{"formula": "reaction of the silicon oxynitride model cluster Si(OSiH3)(NH2)2-NHSiH3 with aqueous OH⁻ to break the Si–N bond", "case": "3 extra explicit H2O, [etchant] = 1 M, associative pathway", "xc": "ωB97M-V/SMD//B3LYP-D4", "remark": "this method missed its lab check", "electronic energy change on forming the reactant complex from the isolated reactants [kJ mol⁻¹]": -41.9, "electronic energy ΔE of the first TS (formation of the silicon-oxygen bond) with the isolated reactants as zero [kJ mol⁻¹]": -12.6, "electronic energy of INT1 (adduct) relative to the isolated reactants [kJ mol⁻¹]": -72.8, "ΔE_elec of the H-transfer transition state TS2 vs. separated reactants [kJ mol⁻¹]": -30.6, "electronic energy of the adduct intermediate IM2 with respect to the separated reactants [kJ mol⁻¹]": -36.0, "ΔE(TS3, Si–N cleavage) relative to isolated reactants [kJ mol⁻¹]": -26.8}
{"formula": "aqueous cleavage of the Ti-N bond of Ti(OOH)(OH)2-NHTi(OH)3 (a cluster model of titanium nitride in peroxide) by HCl", "case": "3 extra explicit H2O, [preassociated etchant] = 1 M, via initial coordination of the entering group to the metal", "xc": "ωB97M-V/SMD//B3LYP-D4", "remark": "this method missed its lab check; includes the metal's uptake of water; the metal may hold too few waters; forms with a further bridge, which can be much lower, were left out", "electronic energy change on forming the reactant complex from the isolated reactants [kJ mol⁻¹]": -80.2, "electronic energy ΔE of the first TS (formation of the titanium-chlorine bond) with the isolated reactants as zero [kJ mol⁻¹]": -67.7, "E_el(intermediate) − E_el(separated reactants) with the bond intact and a new non-H2O ligand on the metal [kJ mol⁻¹]": -100.1, "ΔE_elec of the Ti–N bond-breaking transition state TS2 vs. separated reactants [kJ mol⁻¹]": -54.9, "electronic energy of the product complex relative to the isolated reactants [kJ mol⁻¹]": -121.3}
{"formula": "cleavage of the Ta-N bond by aqueous F⁻ in the TaO(OH)2-NHTaO(OH)2 cluster model of an oxidized Ta nitride surface", "case": "3 additional explicit H₂O, etchant at 1 mol L⁻¹, path starting with binding of the new group at the metal center", "xc": "ωB97M-V/SMD//B3LYP-D4", "remark": "this method missed its lab check; includes the metal's uptake of water; the metal may hold too few waters; forms with a further bridge, which can be much lower, were left out", "electronic energy change on forming the reactant complex from the isolated reactants [kJ mol⁻¹]": -170.5, "ΔE_elec of TS1 (Ta–F formation, H transfer) vs. separated reactants [kJ mol⁻¹]": -162.7, "E_el(intermediate) − E_el(separated reactants) with the bond intact and a new non-H2O ligand on the metal [kJ mol⁻¹]": -238.4, "ΔE_elec of the Ta–N bond-breaking transition state TS2 vs. separated reactants [kJ mol⁻¹]": -188.6, "electronic energy of the product complex relative to the isolated reactants [kJ mol⁻¹]": -253.6}
{"formula": "water attack facilitated by H2SO4(aq) on the SiN_x model cluster Si(NHSiH3)2(OH)-NHSiH3 with rupture of the Si–N bond", "case": "3 extra explicit H2O, [preassociated etchant] = 1 M, associative mechanism", "xc": "ωB97M-V/SMD//B3LYP-D4", "remark": "this method missed its lab check", "electronic energy change on forming the reactant complex from the isolated reactants [kJ mol⁻¹]": -50.2, "electronic energy ΔE of the first TS (formation of the silicon-oxygen bond) with the isolated reactants as zero [kJ mol⁻¹]": -30.9, "electronic energy of INT1 (adduct) relative to the isolated reactants [kJ mol⁻¹]": -53.9, "ΔE_elec of the H-transfer transition state TS2 vs. separated reactants [kJ mol⁻¹]": -34.6, "electronic energy of the adduct intermediate IM2 with respect to the separated reactants [kJ mol⁻¹]": -52.1, "TS3 electronic energy relative to the sum of the isolated reactant energies (2-fold H transfer) [kJ mol⁻¹]": -46.4}
{"formula": "Si–O bond cleavage in Si(OSiH3)2F-OSiH3 (a cluster model of SiO2) by H3PO4 together with H3O⁺ in aqueous solution", "case": "3 extra explicit H2O, [preassociated etchant] = 1 M, associative mechanism", "xc": "ωB97M-V/SMD//B3LYP-D4", "remark": "this method missed its lab check", "electronic energy change on forming the reactant complex from the isolated reactants [kJ mol⁻¹]": -48.0, "electronic energy ΔE of the first TS (formation of the silicon-oxygen bond) with the isolated reactants as zero [kJ mol⁻¹]": -23.9, "electronic energy of INT1 (adduct) relative to the isolated reactants [kJ mol⁻¹]": -32.7, "ΔE_elec of the H-transfer transition state TS2 vs. separated reactants [kJ mol⁻¹]": -7.8, "electronic energy of the adduct intermediate IM2 with respect to the separated reactants [kJ mol⁻¹]": -12.6, "ΔE(TS3, Si–O cleavage) relative to isolated reactants [kJ mol⁻¹]": -9.2}
{"formula": "In-As bond oxidation in an aqueous medium with H2O2 as the oxidizing agent (InAs represented by an In(OH)2(H2O)-AsH2 cluster)", "case": "stepwise oxidation mechanism, 3 additional explicit waters, etchant concentration 1 mol/L", "xc": "ωB97M-V/SMD//B3LYP-D4", "remark": "this method missed its lab check; includes the metal's uptake of water; the metal may hold too few waters", "electronic energy change on forming the reactant complex from the isolated reactants [kJ mol⁻¹]": -77.3, "electronic energy of the first intermediate relative to the separated reactants (with the bond whole and no new group other than water on the metal after the oxidant has split) [kJ/mol]": -317.2, "relative electronic energy of TS2 (2 H transfers, separated reactants as zero) [kJ mol⁻¹]": -295.3, "electronic energy of the second intermediate relative to the separated reactants (with the bond whole and no new group other than water on the metal after the oxidant has split) [kJ/mol]": -328.7, "ΔE(TS3, In–As cleavage) relative to isolated reactants [kJ mol⁻¹]": -310.9, "electronic energy of the product complex relative to the isolated reactants [kJ mol⁻¹]": -343.7}
{"formula": "cleavage of the Si–O bond by NH3 in water for the Si(OSiH3)F2-OSiH3 cluster model of SiO2", "case": "3 extra explicit H2O, [etchant] = 1 M, associative pathway", "xc": "ωB97M-V/SMD//B3LYP-D4", "remark": "this method missed its lab check", "electronic energy change on forming the reactant complex from the isolated reactants [kJ mol⁻¹]": -30.5, "electronic energy ΔE of the first TS (formation of the silicon-nitrogen bond) with the isolated reactants as zero [kJ mol⁻¹]": -20.7, "electronic energy of INT1 (adduct) relative to the isolated reactants [kJ mol⁻¹]": -64.3, "E_elec of the Si–O bond-forming transition state TS2 relative to the sum of the isolated reactant energies [kJ mol⁻¹]": -43.0, "electronic energy of the adduct intermediate IM2 with respect to the separated reactants [kJ mol⁻¹]": -71.5, "TS3 electronic energy relative to the sum of the isolated reactant energies (3-fold H transfer) [kJ mol⁻¹]": -34.4}
{"formula": "aqueous cleavage of the Si-O bond of SiF2-O in the ring SiF2O(SiH2O)2 (a cluster model of strained SiO2) by HF with H3O⁺", "case": "3 extra explicit H2O, [preassociated etchant] = 1 M, associative mechanism", "xc": "ωB97M-V/SMD//B3LYP-D4", "remark": "this method missed its lab check", "electronic energy change on forming the reactant complex from the isolated reactants [kJ mol⁻¹]": -36.2, "ΔE_elec of TS1 (Si–F formation, H transfer) vs. separated reactants [kJ mol⁻¹]": -15.6, "electronic energy of INT1 (adduct) relative to the isolated reactants [kJ mol⁻¹]": -25.7, "ΔE_elec of the H-transfer transition state TS2 vs. separated reactants [kJ mol⁻¹]": -20.8, "electronic energy of the adduct intermediate IM2 with respect to the separated reactants [kJ mol⁻¹]": -28.3, "ΔE(TS3, Si–O cleavage) relative to isolated reactants [kJ mol⁻¹]": -28.2}
{"formula": "the aqueous cleavage of the Si-C bond of Si(CH2SiH3)2(OH)-CH2SiH3 (a cluster model of SiC or SiCO) by HF", "case": "3 further explicit waters, etchant at 1 mol/L, dissociative path", "xc": "ωB97M-V/SMD//B3LYP-D4", "remark": "this method missed its lab check", "electronic energy change on forming the reactant complex from the isolated reactants [kJ mol⁻¹]": -31.4, "electronic energy of the first transition state relative to the separated reactants (H transfer) [kJ/mol]": 96.8, "electronic energy of the first intermediate relative to the separated reactants (with the bond whole) [kJ/mol]": 89.8, "electronic energy of the second intermediate relative to the separated reactants (with the bond broken and nothing in its place) [kJ/mol]": 71.2, "electronic energy of the product complex relative to the isolated reactants [kJ mol⁻¹]": -143.1}
{"formula": "Al-N cleavage by HF(aq) in a model of AlN in alkali (cluster: [Al(OH)3-NH2]⁻)", "case": "3 additional explicit H₂O, etchant at 1 mol L⁻¹, path starting with binding of the new group at the metal center", "xc": "ωB97M-V/SMD//B3LYP-D4", "remark": "this method missed its lab check; includes the metal's uptake of water; the metal may hold too few waters", "electronic energy change on forming the reactant complex from the isolated reactants [kJ mol⁻¹]": -135.5, "electronic energy ΔE of the first TS (formation of the aluminum-fluorine bond) with the isolated reactants as zero [kJ mol⁻¹]": -124.7, "E_el(intermediate) − E_el(separated reactants) with the bond intact and a new non-H2O ligand on the metal [kJ mol⁻¹]": -175.1, "ΔE_elec of the Al–N bond-breaking transition state TS2 vs. separated reactants [kJ mol⁻¹]": -152.6, "electronic energy of the product complex relative to the isolated reactants [kJ mol⁻¹]": -168.2}
{"formula": "combined attack of H3PO4(aq) and H3O⁺(aq) that cleaves the Si–N bond in silicon nitride modeled as the cluster Si(NH2)2(OH)-NHSiH3", "case": "3 extra explicit H2O, [preassociated etchant] = 1 M, associative mechanism", "xc": "ωB97M-V/SMD//B3LYP-D4", "remark": "this method missed its lab check", "electronic energy change on forming the reactant complex from the isolated reactants [kJ mol⁻¹]": -99.7, "electronic energy ΔE of the first TS (formation of the silicon-oxygen bond) with the isolated reactants as zero [kJ mol⁻¹]": -102.5, "electronic energy of INT1 (adduct) relative to the isolated reactants [kJ mol⁻¹]": -177.6, "ΔE_elec of the H-transfer transition state TS2 vs. separated reactants [kJ mol⁻¹]": -128.9, "electronic energy of the adduct intermediate IM2 with respect to the separated reactants [kJ mol⁻¹]": -156.6, "ΔE(TS3, H transfer) relative to isolated reactants [kJ mol⁻¹]": -133.0}
{"formula": "cleavage of the Si–N bond of the silicon nitride cluster model Si(OH)3-N(SiH3)2 by HF in aqueous solution", "case": "3 extra explicit H2O, [etchant] = 1 M, associative pathway", "xc": "ωB97M-V/SMD//B3LYP-D4", "remark": "this method missed its lab check", "electronic energy change on forming the reactant complex from the isolated reactants [kJ mol⁻¹]": -36.5, "ΔE_elec of TS1 (Si–F formation, 2 H transfers) vs. separated reactants [kJ mol⁻¹]": -10.7, "electronic energy of INT1 (adduct) relative to the isolated reactants [kJ mol⁻¹]": -34.4, "ΔE_elec of the H-transfer transition state TS2 vs. separated reactants [kJ mol⁻¹]": -8.9, "electronic energy of the adduct intermediate IM2 with respect to the separated reactants [kJ mol⁻¹]": -60.8, "ΔE(TS3, Si–N cleavage) relative to isolated reactants [kJ mol⁻¹]": -57.1}
{"formula": "the aqueous cleavage of the Ta-N bond of TaO(OH)2-NHTaO(OH)2 (a cluster model of the oxidised surface of a nitride of Ta) by OH⁻", "case": "3 further explicit waters, etchant at 1 mol/L, hydrolysis", "xc": "ωB97M-V/SMD//B3LYP-D4", "remark": "this method missed its lab check; includes the metal's uptake of water; the metal may hold too few waters; forms with a further bridge, which can be much lower, were left out", "electronic energy change on forming the reactant complex from the isolated reactants [kJ mol⁻¹]": -260.1, "TS electronic energy relative to free reactants (Ta-N bond breaking) [kJ mol⁻¹]": -212.8, "electronic energy of the product complex relative to the isolated reactants [kJ mol⁻¹]": -247.9}
{"formula": "rupture of the Si–N linkage upon H2F3⁻ attack on Si(NH2)3–NHSiH3 (a molecular model of silicon nitride) in aqueous media", "case": "3 extra explicit H2O, [etchant] = 1 M, associative pathway", "xc": "ωB97M-V/SMD//B3LYP-D4", "remark": "this method missed its lab check", "electronic energy change on forming the reactant complex from the isolated reactants [kJ mol⁻¹]": -72.2, "electronic energy ΔE of the first TS (formation of the silicon-fluorine bond) with the isolated reactants as zero [kJ mol⁻¹]": -61.8, "electronic energy of INT1 (adduct) relative to the isolated reactants [kJ mol⁻¹]": -122.7, "relative electronic energy of TS2 (2 H transfers, separated reactants as zero) [kJ mol⁻¹]": -88.7, "electronic energy of the adduct intermediate IM2 with respect to the separated reactants [kJ mol⁻¹]": -127.3, "ΔE(TS3, Si–N cleavage) relative to isolated reactants [kJ mol⁻¹]": -85.0}
{"formula": "the aqueous cleavage of the Si-H bond of Si(GeH3)(SiH3)2-H (a cluster model of SiGe) by F⁻", "case": "3 further explicit waters, etchant at 1 mol/L, associative path", "xc": "ωB97M-V/SMD//B3LYP-D4", "remark": "this method missed its lab check", "electronic energy change on forming the reactant complex from the isolated reactants [kJ mol⁻¹]": -23.8, "electronic energy ΔE of the first TS (formation of the silicon-fluorine bond) with the isolated reactants as zero [kJ mol⁻¹]": -9.4, "ΔE_el(separated reactants → intermediate adduct) [kJ mol⁻¹]": -16.5, "electronic energy at the second saddle point (breaking Si···H bond, transfer of H) with the separated reactants taken as zero [kJ mol⁻¹]": 69.1, "electronic energy of the product complex relative to the isolated reactants [kJ mol⁻¹]": -49.5}